Task: estimate the RPBE ΔSCF on r2SCAN+rVV10 geometries result for a Bi atom (bonded to 3 Cu of the surface) of reacted BiCl3 (split into Bi (on Cu) and 3 × Cl (on Cu)) on bare Cu(111) surface (coverage 1.14 per nm²) (remark: its lab check passed, but had no case like this; its calibration, in a metal, may not carry over; other products may be lower).
Answer: Bi 4f7/2 binding energy (referenced to the Fermi level, calibrated to one measured line) 156.37 eV